Simulation summary

optB88-vdW//rev-vdW-DF2 predicts that the reaction Mo(PhEt)2* → Mo(cyclo[C(CHCH3)CHCHCHCHCH])(PhEt)* + H* on Mo(321) precovered with 9.0 NH per nm² (1.67 nm² cell, PhEt: ethylbenzene) (remark: the same calculation in rev-vdW-DF2 missed its lab check on clean surfaces' barriers; the layer rearranges into a higher form than its reference, and a lower one may exist; the search may have missed a lower arrangement of the layer; it binds differently on the clean surface) has a coverage-induced shift of the transition-state energy from its clean-surface value, both relative to the gas phase of 5.85 eV. RPBE//rev-vdW-DF2 predicts that hydrogen loss from adsorbed NH3 (NH3* → NH2* + H*) on the Rh(211) slab carrying 1.7 preadsorbed C5H4Me groups per nm² (surface cell area 1.78 nm²) (remark: the layer has a lower arrangement that the search missed; the clean surface's cell may differ in width) has a coverage-induced shift of the transition-state energy from its clean-surface value, both relative to the gas phase of 0.56 eV. optB88-vdW//rev-vdW-DF2 predicts that the reaction Ir(EtCp)(chd)* → Ir(chd)* + (EtCp)* on Ir(111) precovered with 5.6 CO per nm² (1.61 nm² cell, chd: 1,3-cyclohexadiene) (remark: the same calculation in rev-vdW-DF2 missed its lab check on clean surfaces' barriers; DFT didn't follow the whole path; the saddle is mainly another motion than the bond's breaking; the clean surface's value is doubtful) has a coverage-induced shift of the transition-state energy from its clean-surface value, both relative to the gas phase of 0.17 eV. rev-vdW-DF2 predicts that the reaction Ru(EtCp)(dmpd)* → Ru(dmpd)* + (EtCp)* on Ru(10-15) precovered with 1.2 dmpd per nm² (1.69 nm² cell, dmpd: 2,4-dimethylpentadienyl) (remark: this method missed its lab check on clean surfaces' barriers; the barrier may be far too high, as the path may not begin at the reactant's lowest pose; the clean surface's value is doubtful; it binds differently on the clean surface) has a coverage-induced shift of the transition-state energy from its clean-surface value, both relative to the gas phase of 2.58 eV. optB88-vdW//rev-vdW-DF2 gives the reaction CO2* → CO* + O* on Ni/Si-terminated NiSi(111) precovered with 8.6 CO per nm² (surface cell area 1.16 nm²) (remark: the same calculation in rev-vdW-DF2 missed its lab check on clean surfaces' barriers) a coverage-induced shift of the transition-state energy from its clean-surface value, both relative to the gas phase of 0.35 eV. optB88-vdW//rev-vdW-DF2 gives the dissociation of adsorbed Si2H6 into adsorbed SiH3SiH2 and H on Co/Si-terminated CoSi(100) with 8.5 preadsorbed Cl atoms per nm² (surface cell area 1.17 nm²) (remark: the same calculation in rev-vdW-DF2 missed its lab check on clean surfaces' barriers; the layer rearranges into a higher form than its reference, and a lower one may exist; it binds differently on the clean surface) a coverage-induced shift of the transition-state energy from its clean-surface value, both relative to the gas phase of 3.04 eV. RPBE//rev-vdW-DF2 gives the dissociation of adsorbed Al(CH3)2Cl into adsorbed Al(CH3)2 and Cl on Al/Rh-terminated RhAl(110) with 11.9 preadsorbed F atoms per nm² (surface cell area 1.01 nm²) (remark: the layer has a lower arrangement that the search missed; the surface itself rearranges; may include a further rebuilding of the surface; it binds differently on the clean surface; the top lies below the separated reactants or products) a coverage-induced shift of the transition-state energy from its clean-surface value, both relative to the gas phase of 0.14 eV.